| formula | space group | case | functional | remark | result |
|---|---|---|---|---|---|
| YAG (Al5Y3O12) | Ia-3d | point defect W_Y | r2SCAN with HSE06 band edges | spin-orbit coupling matters here, and is left out; less sure for a partly filled d or f shell; an unsure finite-size correction; the host's gap may be too narrow | transition level above valence band (+3/+2) 1.59 eV; transition level below conduction band (+3/+2) 4.67 eV |
| Al7BN8 | Cm | Zr on B's site, an ordered alloy | DD-RSH-CAM | less sure for a partly filled d or f shell; a charge may not be stable; the carriers may be the host's own; this method missed its lab check | transition level above valence band (0/-1) 5.56 eV; transition level below conduction band (0/-1) 0.35 eV; transition level above valence band (-1/-2) 5.57 eV; transition level below conduction band (-1/-2) 0.35 eV |
| ordered GeSe0.75S0.25 | P-1 | point defect As_Se, atomically ordered alloy, substitution at the 2i Wyckoff site, 3 neighbouring Ge atoms, average site–Ge distance 2.57 Å | HSE06 | may be too deep; not checked against measurements | transition level above valence band (0/-1) 0.16 eV; transition level below conduction band (0/-1) 1.30 eV |
| monoclinic HfO2 | P2_1/c | point defect Al_Hf, spin magnetic moments of 2 and 1 μB in charge states +1 and 0, respectively | HSE06 | the same atoms are lower as another defect; the host itself traps this carrier about as well | transition level above valence band (+1/0) 0.50 eV; transition level below conduction band (+1/0) 5.22 eV |
| zinc-blende CdS | - | point defect Zr_Cd | DD-RSH-CAM | less sure for a partly filled d or f shell | transition level above valence band (+2/+1) 2.26 eV; transition level below conduction band (+2/+1) 0.42 eV |
| Hf adatom on a freestanding 1T-phase PtSe2 monolayer | - | - | dielectric-dependent range-separated hybrid r2SCAN | an unsure charge correction; such values missed their lab check | transition level above valence band (+2/+1) -0.08 eV; transition level below conduction band (+2/+1) 2.56 eV; transition level relative to the vacuum level (+2/+1) -6.53 eV |
| vacancy of S in free-standing monolayer MoSSe (Janus 2H) | - | - | dielectric-dependent range-separated hybrid r2SCAN | such values missed their lab check | transition level above valence band (+1/0) 0.28 eV; transition level below conduction band (+1/0) 2.31 eV; transition level relative to the vacuum level (+1/0) -6.05 eV; transition level above valence band (0/-1) 1.97 eV; transition level below conduction band (0/-1) 0.62 eV; transition level relative to the vacuum level (0/-1) -4.37 eV |
| wurtzite ZnO | P6_3mc | N_O-v_O pair, charge-state-specific ground-state geometry | HSE06 | not checked against measurements | transition level above valence band (+2/+1) 0.58 eV; pressure coefficient of the transition level's height above the valence band (+2/+1) -16 meV/GPa; pressure coefficient of the transition level's depth below the conduction band (+2/+1) 32 meV/GPa |
| monoclinic Ga2O3 | - | F_O-Li_Ga pair, charge-state-specific ground-state geometry | DD-r2SCAN | not checked against measurements | transition level above valence band (0/-1) 2.13 eV; pressure coefficient of the transition level's height above the valence band (0/-1) -6 meV/GPa; pressure coefficient of the transition level's depth below the conduction band (0/-1) 51 meV/GPa |
| In on Mo's site in free-standing monolayer 2H-MoSe2 | - | - | r2SCAN+rVV10 | such values missed their lab check | transition level above valence band (-1/-2) 1.80 eV; transition level below conduction band (-1/-2) -0.23 eV; transition level relative to the vacuum level (-1/-2) -3.78 eV |
| interstitial Y in a-SiCN:H with 39 at.% H | - | most stable site in each amorphous cell, cell-averaged | r2SCAN+rVV10 on r2SCAN geometries | not checked against measurements; the glass is a bond-switching model | transition level above valence band (+3/+1) 0.19 eV; transition level above valence band (+1/0) 2.83 eV |
| Cr on Hf's site in free-standing monolayer 1T-HfS2 | - | - | HSE06 | depends on the cell's size; one charge is never the lowest in HSE06 (negative U); such values missed their lab check | transition level above valence band (+1/0) 0.28 eV; transition level below conduction band (+1/0) 1.90 eV; transition level relative to the vacuum level (+1/0) -6.78 eV |
| alpha-Al2O3 | R-3c | point defect B_i | r2SCAN with HSE06 band edges | a lower state may be missing; the host's gap may be too narrow | transition level above valence band (-2/-3) 6.59 eV; transition level below conduction band (-2/-3) 1.52 eV |
| Mo-site Fe in free-standing 2H-MoS2 single layer | - | - | HSE06 | such values missed their lab check | transition level above valence band (0/-1) 1.18 eV; transition level below conduction band (0/-1) 1.04 eV; transition level relative to the vacuum level (0/-1) -5.20 eV; transition level above valence band (-1/-2) 2.39 eV; transition level below conduction band (-1/-2) -0.17 eV; transition level relative to the vacuum level (-1/-2) -3.99 eV |
| h-BN | P6_3/mmc | point defect Ti_i | r2SCAN+rVV10 with HSE06 band edges | a lower state may be missing; less sure for a partly filled d or f shell; an unsure finite-size correction; the host's gap may be too narrow | transition level above valence band (+2/+1) 1.46 eV; transition level below conduction band (+2/+1) 4.05 eV |
| in-plane C_S + V_S pair in a suspended 2H-WS2 monolayer | - | - | r2SCAN+rVV10 | such values missed their lab check | transition level above valence band (-1/-2) 2.31 eV; transition level below conduction band (-1/-2) -0.34 eV; transition level relative to the vacuum level (-1/-2) -3.64 eV |